DFT-PBE run on Al2Cu, thin film exposing the (101) face, about 8 Å thick (remark: doubtful) finished: density of states within about 0.2 eV of the Fermi level = 0.363 states/eV per atom
vdW-DF run on rhombohedral Bi2Se3, 2D sheet, 2 layers finished: electron affinity = 5.03 eV
DFT-r2SCAN run on CaI2 [Pnnm], (0 0 1)-oriented surface, 11.4 Å film finished: surface energy = 0.30 J/m2
AM05 run on NbBi [I41md], (1 1 0)-oriented surface, 8.2 Å film finished: work function = 3.79 eV
DFT-PBEsol run on Na5ReO6 [C2/m], neutral Na vacancy (site 3 of 3), 36-atom cell, from the pure elements (remark: doubtful: it includes the strain energy of another functional's geometry) finished: formation energy = 3.73 eV
DFT-r2SCAN run on K2Pb2Si2O7 [P-3], (10-10) surface, 14.9 Å film finished: electron affinity = 1.43 eV
DFT-PBEsol run on WMoSi4 [Imma] finished: density of states within about 0.4 eV of the Fermi level = 0.123 states/eV per atom
DFT-PBEsol run on FePtNi [P3m1] finished: formation energy = -0.04 eV/atom
DFT-HSE06 run on GaAlAs2 [P3m1] finished: theoretical widest gap near the Fermi level = 1.704 eV, theoretical gap between filled and empty levels = 1.704 eV
DFT-PBEsol run on Cd2InSbS4Br2 [Cm] (remark: doubtful: it includes the strain energy of another functional's geometry) finished: formation energy = -0.59 eV/atom
DFT-r2SCAN run on C15 ScAl2 [Fd-3m], Hf substituting for Sc, 1 in 8 finished: density of states within about 0.4 eV of the Fermi level = 0.463 states/eV per atom
DFT-r2SCAN run on InTe [I4/mcm], (1 0 1)-oriented surface, 8.1 Å film finished: electron affinity = 4.00 eV